DFT results

With r2SCAN+rVV10, we obtain for K2PdF4 in C2/m a calculated least direct gap of 2.58 eV.
With r2SCAN+U+rVV10, we obtain for Cs2MnBr2Cl4 in I4/mmm a density of 3.83 g/cm³ and an energy above competing phases of 41 meV/atom.
Calculations on Mn₂CoSn₃ in Cmmm, no. 65 with r2SCAN meta-GGA yield a formation energy of -0.04 eV per atom.
With DFT (PBE), we obtain for U₃N₂Se₂ in R3̄m, no. 166 a formation energy of -1.33 eV per atom.
With r2SCAN meta-GGA, we obtain for NiAlGe in I4/mmm, no. 139 a formation energy of -0.32 eV per atom.
With r2SCAN meta-GGA, we obtain for Hf3ZrO8 in P1 a net magnetic moment of 0.00 μB per atom.
With r2SCAN+rVV10, we obtain for Ba2Pd3O4Cl2 in C2/m (no spin) a density of 5.39 g/cm³ and a cohesive energy of 4.48 eV/atom.
With r2SCAN meta-GGA, we obtain for La₃MnP₃Se in R3m, no. 160 a volume of 27.2 Å³ per atom.
With r2SCAN meta-GGA, we obtain for LaCu7O12 in Im-3 a formation energy of -1.04 eV per atom.
With r2SCAN meta-GGA, we obtain for Tl₂PtI₄ in P4/mmm, no. 123 a formation energy of -0.51 eV per atom.
With DD-r2SCANH with spin-orbit coupling, we obtain for I-Cu2WS4 in I-42m an excess of the least direct gap over the band gap by DD-r2SCANH of 0.33 eV.
With r2SCAN meta-GGA, we obtain for KHgF₃ in Pnma, no. 62 a formation energy of -2.17 eV per atom.
With r2SCAN+U+rVV10, we obtain for LiTi₂Cl₆ in C2, no. 5 a largest atomic moment of 1.42 μB, a magnetisation of 0.00 T and a lead of parallel spins over the best other order of -2 meV per magnetic atom.
Calculations on boron monophosphide in P6₃mc, no. 186 with DFT (PBE) yield a net magnetic moment of 0.00 μB per atom.
Calculations on MnFeAs in P4/nmm with DFT (PBE) yield a formation energy of -0.16 eV per atom.
Calculations on defect chalcopyrite HgAl₂Se₄ with GW (G0W0 from r2SCAN) yield a calculated band gap of 2.92 eV.